{"formula": "tantalum diffusing along a symmetric Σ3 (111)[1-10] tilt grain boundary in BCC molybdenum", "xc": "RPBE", "remark": "the same calculation in r2SCAN missed its lab check", "energy of substitutional Ta relative to the lowest-energy Ta configuration there [eV]": 0.00, "energy of the Ta_Mo–V_Mo pair relative to the most stable Ta state there [eV]": 0.85, "interstitial or interstitialcy Ta defect energy, with the most stable Ta state there as zero [eV]": 0.89}
{"formula": "Ta diffusion along the [1-210] symmetric tilt boundary with a (10-12) boundary plane in hcp Ru", "xc": "r2SCAN", "remark": "this method missed its lab check", "energy of substitutional Ta relative to the lowest-energy Ta configuration there [eV]": 0.00, "energy of the Ta_Ru–V_Ru pair relative to the most stable Ta state there [eV]": 1.45}
{"formula": "diffusive transport of tantalum along the Σ3[1-10](111) symmetric tilt GB in copper (fcc)", "xc": "RPBE", "remark": "the same calculation in r2SCAN missed its lab check", "energy of substitutional Ta relative to the lowest-energy Ta configuration there [eV]": 0.00, "energy of the Ta_Cu–V_Cu pair relative to the most stable Ta state there [eV]": 0.92}